First-principles data

Crystal & Symmetry & System & Method & Remark & Result \\
\hline
Sc$_6$Mg$_2$O & Fm$\bar{3}$m & -4.5% (110) biaxial strain & HSE12s & - & calculated band gap 0.00 eV \\
ordered GaTe0.25Se0.25S0.5 & - & free-standing 2D crystal & HSE06+D3(BJ) & doubtful & ionization potential 6.02 eV \\
Mo$_2$Ta$_2$Nb$_3$ & R$\bar{3}$m & with the lattice vectors of Nb$_3$Ru$_2$Mo$_2$ & GGA-PBEsol & - & calculated band gap 0.00 eV \\
Fe$_3$Mn & R$\bar{3}$m & +1.2% [0001] uniaxial strain & PET-OMat-S (machine-learned potential) & - & cell volume per atom 11.3 Å^3/atom \\
α-Ga2O3 & R-3c & +2.25% shear strain between [0001] and [11-20] & HSE & - & mean distance to the closest neighbouring atom 1.921 Å; shortest O–neighbor distance in the first coordination shell 1.916 Å; d$_{max}$ from O to its first coordination shell 2.109 Å \\
Au2CuAs & P4/mmm & - & MS0 & doubtful & mean Fermi speed 8.093 10⁵ m/s \\
Ti2MnPt2CuMg2 & P-4m2 & - & r²SCAN & - & compression modulus 155 GPa \\
bismuth selenobromide (BiSeBr) & P2$_1$/m & - & r2SCAN+D4 & - & cell volume per atom 32.3 Å^3/atom \\
CuAuSn & I4/mmm & - & MACE-MPA-0 (machine-learned potential) & - & cell volume per atom 18.9 Å^3/atom \\
Co$_3$Ir$_3$W$_2$ & P$\bar{6}$m2 & - & PBEsol+DMFT & - & maximum dynamically screened moment of a d shell in the paramagnetic state 0.323 Bohr magnetons; maximum equal-time d-shell moment 1.492 Bohr magnetons; quasiparticle mass enhancement 1.448 \\
Ni$_2$CoWMoSi$_4$ & C2 & at a pressure of 4 GPa & r²SCAN & - & cell volume per atom 13.6 Å^3/atom \\
Ru$_8$Cr & I4/mmm & - & PET-OMat-S (machine-learned potential) & - & compression modulus 272 GPa \\